Calculated properties

We ran r2SCAN+rVV10 on thiophene adsorbed on W(110), with half a layer of O in threefold hollows (2×1) (molecularly adsorbed at 0.88 per nm²) and found that its adsorbate charge state from Bader charge analysis (net charge, electron gain negative) is 0.12 e and its change in surface work function due to the adsorbate is -0.79 eV. When the etch step (*O)SiF3 + MeOH(g) → *OH + SiF3(OCH3)(g) (MeOH breaking the last Si-O back bond; once the site has reacted with 2 HF) on amorphous SiO₂ surface with a coverage of 4.1 OH/nm² (at the Si atom initially coordinated to three F at 1.56, 1.57 and 1.57 Å and one O at 1.60 Å, breaking the 1.60 Å bond, 1.45 nm² supercell) is calculated with r2SCAN+rVV10 (remark: one patch of a glass that a learned potential made; one site of one small amorphous model; the surface is metastable, as it has a lower form), the energy of the highest occupied state of the initial slab, referenced to vacuum is -8.19 eV, the slab conduction band minimum (CBM) including surface states, relative to vacuum, before reaction is -1.76 eV, the highest occupied energy level of the slab relative to vacuum after the reaction step and removal of any gaseous product is -7.67 eV and the vacuum-referenced energy of the slab's lowest unoccupied state after reaction and desorption of any volatile product is -1.59 eV. When MoO2Br2 adsorbed on OH-terminated amorphous HfO₂ (6.7 OH nm⁻²) (surface cell area 1.19 nm²) is calculated with ωB97M-V//r2SCAN+rVV10 (remark: not checked against measurements; one patch of a glass that a learned potential made), the molecular adsorption energy (negative if bound) is -2.05 eV. We ran RPBE//rev-vdW-DF2 on the reaction C2H5* → CH3CH* + H* on Al/Sc-terminated Al3Sc(111) and found that its ETS − EIS, with the adsorbed reactant as initial state is 1.00 eV. When a surface Ru atom (bonded to 6 Al and 4 Ru, and to 2 C and Co of the adsorbate; 0.3 Å above the adsorbate-free surface's top heavy atom) beside reacted CoCp2 (split into C10H8Co (on Ru) and 2 × H (on Ru)) on bare, unpassivated (110) RuAl (surface coverage 1.00 nm⁻²) is calculated with PBEsol ΔSCF on r2SCAN+rVV10 geometries (remark: its lab check passed, but had no case like this; its calibration, in a metal, may not carry over; other products may be lower), the EB(Ru 3d5/2) (EF = 0, calibrated to one experimental line) is 279.15 eV. We ran LAK on r2SCAN geometries on an O atom (bonded to 1 In and 3 Zn at 1.96 to 2.07 Å) in amorphous 3:1:2 indium-gallium-zinc oxide (no defects, quench #5) (remark: such values missed their lab check; a learned potential made the glass) and found that its ¹⁷O quadrupolar coupling constant C_Q is -2.87 MHz. When polar orthorhombic (Pca21) ZrO2 with Mg on 3.12% of the cation sites and compensating vacancies on 1.56% of the O sites ((111) film at -1% biaxial strain, one quasi-random Zr31MgO63 cell) is calculated with LDA (remark: not checked against measurements), the mean static relative permittivity at constant strain is 24.0, the static dielectric constant normal to the film at fixed strain is 24.9, the direction-averaged optical permittivity is 5.41, the ε11^S (static, a = long axis) is 20.5, the ε22(0), electronic plus ionic, at fixed strain is 25.3 and the clamped static relative permittivity along the polar axis c is 26.3. When Al(Me-amd)I adsorbed on Al/Ni-terminated NiAl(110) (Me-amd: N,N'-dimethylacetamidinate) is calculated with rev-vdW-DF2 (remark: this method missed its lab check), the formation energy with Al(s), CH₄(g), NH₃(g), HI(g) and H₂(g) as reference species is 0.69 eV. When the transition state in the aqueous oxidation of the Si-Ge bond of SiH(SiH3)2-GeH3 (a cluster model of SiGe) by peracetic acid (3 further explicit waters, etchant at 1 mol/L, one-step oxidation; at this point: Si-O forms, Ge-O forms, Si-Ge breaks, O-O breaks and 2 H transfers) is calculated with ωB97M-V/SMD//B3LYP-D4, the Si–Ge(leaving group) Wiberg bond index is 0.75, the intrinsic atomic orbital (IAO) charge on the Si center is 0.34 e, the IAO charge on the leaving Ge is 0.21 e and the Wiberg bond order of the Si–O bond being formed is 0.42. When hexagonal intermetallic KNi₂In₉ [P6/mmm] (r²SCAN geometry) is calculated with PBEsol, the ballistic conductance per unit area across the (0001) plane is 0.382 ×10¹⁵ S/m², the ballistic conductance per unit area across the (101̄0) plane is 0.298 ×10¹⁵ S/m², the ballistic conductance per unit area across the (112̄0) plane is 0.296 ×10¹⁵ S/m² and the ballistic conductance per unit area across the (101̄1) plane is 0.378 ×10¹⁵ S/m². When F at an interstitial site next to Mg replacing Zn in monoclinic indium gallium zinc oxide (InGaZnO₄) [P2/m] (cation-ordered structure, lowest-energy configuration for each charge state) is calculated with DD-r2SCAN (remark: not checked against measurements), the defect relaxation volume in charge state -1 at EF = E_VBM is 5.5 Å³, the relaxation volume ΔV_rel of the -1 charge state, Fermi energy at the conduction band edge is 1.8 Å³, the biaxial strain coefficient of the formation energy ((001) plane, tensile strain positive) in charge state -1, Fermi energy at the valence-band maximum is -226 meV/% and the dE_f/dε (uniaxial stress ∥ [100], tensile ε > 0, q = -1, EF = E_VBM) is -52 meV/%. We ran rev-vdW-DF2 on Ta in place of one Nb atom 4.6 Å below the Nb(110) surface (remark: this method missed its lab check on pure metals) and found that its E_sub (Ta replacing Nb, solid Ta and Nb as references) is -0.02 eV. When the product complex of the gas-phase silylation Cu(hfac)(vtms) + SiH4 → Cu(SiH3)(vtms) + Hhfac (singlet; Hhfac: hexafluoroacetylacetone (enol), hfac: hexafluoroacetylacetonate, vtms: vinyltrimethylsilane, SiC5H12) is calculated with PBE0-D3(BJ)//ωB97X-D3(BJ) (remark: not checked against measurements), the H − H(separated reactants) at 298 K is 105.5 kJ/mol. When polar orthorhombic (Pca21) ZrO2 ((111) film at 0% biaxial strain) is calculated with LDA (remark: not checked against measurements), the theoretical band gap is 3.90 eV. We ran r2SCAN on Ru segregated at the Σ5 (210)[001] symmetric tilt grain boundary in fcc Ir (solute coverage of one atom per 0.83 nm²) (remark: this method missed its lab check) and found that its segregation energy at the preferred site with respect to the substitutional position in bulk Ir (negative = exothermic) is -0.01 eV. We ran r2SCAN on r2SCAN+rVV10 geometries on a surface F atom (bonded to Si, and to Hf of the adsorbate; level with the adsorbate-free surface's top heavy atom) beside reacted HfCl4 (split into Cl3FHf (with F from the slab, on F) and Cl (on Si)) on Si(111) surface with each outermost Si atom capped by one F atom (surface coverage 0.87 nm⁻²) (remark: an idealized termination; other products may be lower) and found that its ground-state Bader charge of F is -0.87 e and its atoms-in-molecules (AIM) charge on F with the core vacancy present and its charge counted is -0.09 e. We ran r2SCAN ΔSCF on an Al atom (bonded to 5 O at 1.81 to 2.02 Å; 3.9 Å into the amorphous Al2O3 from the electrode's outer plane) in a stack of metal-insulator-metal structure with Pt(111) electrodes and an amorphous Al₂O₃ dielectric (remark: atoms' shifts narrowly missed their lab check; one small model of the interface; the shift's zero is unsure by a few tenths of an eV; the frozen core made Al's shifts 12% off in test molecules) and found that its ΔBE(Al 2p) vs. the mean in amorphous Al₂O₃ at 3–5.5 Å from the metal is 0.24 eV. When a freestanding 0.62-nm-thick (111)-oriented thin film of cubic Cu [Fm3̄m] (3 layers of atoms, upper face decorated with ordered hydrogen adatoms at an areal density of 9 nm⁻²) is calculated with RPBE on rescaled r2SCAN geometries, the Fermi-level DOS normalized per conductor atom is 0.284 states/(eV atom). We ran r2SCAN+rVV10 on pseudomorphic ruthenium on nickel (111) (1-monolayer film) and found that its WF is 5.50 eV, its minimum interatomic distance between the first monolayer and substrate Ni is 2.55 Å, its mean Bader charge per first-layer atom is -0.05 e, its layer-resolved Hirshfeld spin moment per atom of the top layer, absolute value is 0.09 μB and its first moment of the top layer's d-projected DOS relative to EF is -1.98 eV. When F added to a threefold-coordinated C atom (bonded to three Si) near the interface of SiO₂ with the polar surfaces of 4H-SiC (0.9 Å from the SiO₂/4H-SiC(0001̄) C-face interface (interface 2), on the 4H-SiC side) is calculated with r2SCAN (remark: one site in one model; the site was built around H, so may be tight; a lower structure may be missing; not checked against measurements), the ΔEr for passivation at EF = (Ec + Ev)/2 of 4H-SiC (atoms exchanged with F₂ molecules, negative = exothermic) is -2.56 eV and the passivation reaction energy (negative if exothermic) from HF, releasing 1/2 H2 (Fermi level at mid-gap of 4H-SiC) is 0.26 eV. We ran rev-vdW-DF2 on a 5-monolayer-thick WSe₂ film stacked AbA/BcB/AbA/BcB/AbA (stacking notation starts at the bottom, capitals mark anions) (remark: not checked against measurements) and found that its vacuum-aligned VBM (upper-side vacuum) is -5.057 eV and its EC − E_vac,top is -3.994 eV. We ran PBEsol on polar orthorhombic (Pca21) ZrO₂ with Gd on 12.5% of the cation sites and Nb on 12.5% of the cation sites (stress-free, single Zr₂₄Gd₄Nb₄O₆₄ special quasirandom structure, collective polarization reversal through the nonpolar tetragonal intermediate) (remark: not checked against measurements) and found that its ΔEsw (switching barrier) is 20.7 meV per formula unit, its energy of the polarization-reversed state with respect to the starting state, for a fixed dopant arrangement is -3.2 meV per formula unit and its ½ΔP on switching, c-axis component is 52.6 μC/cm². When chain-C6 adsorbed on Si-terminated MnP-type RhSi(011) (axes b < a < c) (chain-C6: a chain of bare carbon atoms) is calculated with r2SCAN+rVV10//rev-vdW-DF2 (remark: the same calculation in rev-vdW-DF2 missed its lab check), the formation energy referenced to gas-phase CH₄ and H₂ is 13.22 eV. When the Cs–La pair (neutral atoms, isolated) (ΔE = E_pair − ΣE_atom, lowest electronic state identified) is calculated with scalar-relativistic MP2 (remark: not checked against measurements; less sure, as one determinant describes the pair poorly), the V(r = 2.8 Å) is 0.634 eV. We ran PBEsol (partly with r2SCAN force constants) + T-matrix and Boltzmann transport on Be on Al's site in zinc-blende AlP [F-43m] (charge -1, no free-carrier scattering) (remark: the same calculation in r2SCAN missed its lab check on dopants that give free carriers; the defect's scattering is probably a little low) and found that its κL at 300 K with 1 × 10¹⁷ defects/cm³ is 82.6 W/m·K, its κ_lat(300 K) at a defect concentration of 1×10¹⁸ cm⁻³ is 82.4 W/m·K, its phonon thermal conductivity at 300 K and a defect density of 1 × 10¹⁹ cm⁻³ is 80.6 W/m·K, its lattice thermal conductivity at 300 K for a defect concentration of 1 × 10²⁰ cm⁻³ is 68.3 W/m·K and its κ_lat(300 K) at a defect concentration of 1×10²¹ cm⁻³ is 38.6 W/m·K. When an N dangling bond (backed by two Si) near the interface of nitrided SiO2 on Si(110) (0.3 Å into the amorphous SiO2 from interface 2, total charge +1, reaction: among the atoms of N-H + H on an anion, a step that breaks Si-Si, Si-H, Si-H and N-H and forms Si-N, Si-Si and H-H) is calculated with HISS (remark: one path at one site in one model; a more direct path may be much lower; a lower spin state wasn't relaxed; not checked against measurements), the forward activation energy is 2.20 eV and the reverse barrier is 1.76 eV. When the gas-phase dissociative ionization e⁻ + GaMe(O2CH) → GaMe + O2CH⁺ (rearranged) + 2 e⁻ is calculated with B2GP-PLYP-D3(BJ)//ωB97X-D3(BJ) (remark: not checked against measurements), the thermochemical threshold at 0 K is 10.69 eV. When Cl replacing As in zinc blende GaAs (lowest-energy structure taken separately for each charge) is calculated with HSE06, the principal value of the isotropic elastic dipole tensor, P, for q = +2 and EF = E_VBM (positive = expansive) is 5.8 eV. When H at an interstitial site in amorphous In-Ga oxide (In:Ga = 2:1 at. ratio) (O-In3Ga1 sites, averaged) is calculated with r2SCAN (remark: a learned potential made the glass; not checked against measurements), the energy relative to the mean O site, charge state +1 is 0.16 eV. We ran HSE06+rVV10 on r2SCAN+rVV10 geometries on Co adatom on a free-standing 1T-ZrS₂ monolayer containing a single top-layer S vacancy (at the site where it settles coming from above, 47 atoms per repeat unit of the sheet) (remark: the spin state depends on the k-mesh) and found that its ε_HOMO relative to E_vac on the atom's side is -5.19 eV and its E_LUMO − E_vac (atom side) is -4.91 eV. We ran HSE06 on F replacing O next to C replacing O in β-Ga₂O₃ (lowest-energy structure taken separately for each charge) (remark: its two charges lie on unlike sites or axes; not checked against measurements) and found that its (+1/-1) charge transition level above the VBM at -1.5% hydrostatic volume change is 3.176 eV, its (+1/-1) charge transition level above the VBM at +1.5% hydrostatic volume change is 3.094 eV, its (+1/-1) charge transition level above the VBM at -2% biaxial strain in the (001) plane is 3.077 eV, its (+1/-1) charge transition level above the VBM at +2% biaxial strain in the (001) plane is 3.090 eV, its CTL (+1/-1) referenced to the valence band edge at -1% strain, uniaxial loading along [100] is 3.123 eV and its CTL (+1/-1) referenced to the valence band edge at +1% strain, uniaxial loading along [100] is 3.143 eV. When wurtzite-type AlN with lithium substituted on 12.5% and hafnium on 25% of the cation sites (single-domain, fully relaxed Al₃₀Hf₁₂Li₆N₄₈ supercell, one special quasi-random structure) is calculated with PBEsol (remark: not checked against measurements), the piezoelectric tensor element e33 is 3.52 C m⁻², the piezoelectric tensor element e31 is -0.80 C m⁻², the piezoelectric tensor element e15 is -0.19 C m⁻² and the effective piezoelectric stress coefficient e31,f of a clamped film is -3.91 C m⁻².